{"formula": "GaAu2Ba5", "sg": "I4/mcm", "xc": "r2SCAN", "DOS(E_F) [per eV per atom]": 0.81}
{"formula": "HfNpBaO6", "sg": "P-31c", "xc": "r2SCAN+U", "volume magnetization μ_0M [T]": 0.076}
{"formula": "PtSr", "sg": "Cmcm", "xc": "r2SCAN", "real part of the dielectric function at 633 nm": 5.1, "imaginary part of the dielectric function at 633 nm": 12}
{"formula": "CaZn4Ge2", "sg": "P2/m", "xc": "r2SCAN", "real part of the dielectric function at 633 nm": 6.4, "imaginary part of the dielectric function at 633 nm": 26}
{"formula": "AlZnPtTi", "sg": "F-43m", "xc": "r2SCAN", "orbital-resolved DOS at E_F for Ti 3d (eV⁻¹ per Ti atom)": 1.05, "orbital-resolved DOS at E_F for Pt 5d (eV⁻¹ per Pt atom)": 0.28, "orbital-resolved DOS at E_F for Zn 3d (eV⁻¹ per Zn atom)": 0.008, "orbital-resolved DOS at E_F for Al 3p (eV⁻¹ per Al atom)": 0.20}
{"formula": "CuFe2La6", "sg": "Immm", "xc": "r2SCAN", "shortest Fe–Fe distance [angstrom]": 2.25, "La–Fe nearest-neighbor distance [angstrom]": 2.90, "La–Cu nearest-neighbor distance [angstrom]": 3.11}
{"formula": "V3K5Cl12", "sg": "P-62m", "xc": "r2SCAN+U+rVV10", "V-site V_zz [×10²¹ V/m²]": 3.00, "asymmetry parameter η of the V EFG tensor": 0.31, "V NQCC (absolute value) [MHz]": 3.78, "position of the highest-frequency peak in the vanadium NQR spectrum [MHz]": 0.802}
{"formula": "CaLa2Pd4Ga2", "sg": "C2/m", "xc": "r2SCAN", "ρλ along the worst axis [×10⁻¹⁶ Ω m²]": 26.8}
{"formula": "ScCu5Zn7", "sg": "Imm2", "xc": "r2SCAN", "imaginary part of the interband dielectric function at 0.5 eV": 199, "imaginary part of the interband dielectric function at 0.75 eV": 84, "imaginary part of the interband dielectric function at 1 eV": 51, "imaginary part of the interband dielectric function at 1.25 eV": 28, "imaginary part of the interband dielectric function at 1.5 eV": 22, "imaginary part of the interband dielectric function at 2 eV": 12}
{"formula": "BiAuEuCa", "sg": "F-43m", "xc": "r2SCAN+rVV10", "formation energy from the elements [eV per atom]": -0.95}
{"formula": "InScGeBr6", "sg": "P312", "xc": "r2SCAN+rVV10 shifted to the HSE06 gap", "long-wavelength index of refraction": 2.18, "electronic contribution to the dielectric constant": 4.75, "589 nm refractive index": 2.32, "long-wavelength refractive-index anisotropy": 0.044, "birefringence at 589 nm": 0.064, "V_d": 9.9}
{"formula": "RuNiSi2", "sg": "P21", "xc": "r2SCAN", "average Bader volume of Ni [Å3]": 11.0, "average Bader volume of Ru [Å3]": 15.7, "average Bader volume of Si [Å3]": 10.6}